Calculated properties

Compound, Case, Functional, Remark, Oxygen-17 quadrupolar coupling C_Q [MHz], Quadrupolar asymmetry
amorphous 3:2:1 indium-gallium-zinc oxide, "O atom (bonded to 2 In, 1 Ga and 1 Zn; 2.58 Å from the defect) at an O vacancy holding one H (charge +1; as H on metal; the missing O was bonded to 1 In, 2 Ga and 1 Zn; nearest metals Ga at 1.9 Å, In at 2.4 Å, Zn at 2.5 Å, Ga at 2.6 Å and Ga at 3.5 Å)", r2SCAN meta-GGA, such values missed their lab check; a learned potential made the glass, 1.70, 0.23